| Crystal | Symmetry | System | Functional | Remark | Result | measured |
|---|---|---|---|---|---|---|
| Sc2ZrZn | P4/mmm | (110) surface, 9.0 Å film | r2SCAN | - | work function 3.43 eV | - |
| Ra$_{2}$ZrO$_{4}$ (001) surface | I4/mmm | slab thickness = 13.8 Å | PBEsol | - | surface energy 0.44 J/m2 | - |
| Zr$_{2}$AuAg | P4mm | - | PET-OMAD-S (machine-learned potential) | - | shear modulus (Hill average) 52.07 GPa; Young's modulus (Hill average) 136.8 GPa; elastic constant C11 157.3 GPa; elastic constant C12 116.1 GPa; elastic constant C13 92.60 GPa; elastic constant C33 180.8 GPa | - |
| stannite Cu2CdGeSe4 | I-42m | - | B1WC | doubtful | computed widest gap near the Fermi level 0.711 eV | band gap = 1.2 eV (α, stannite type) |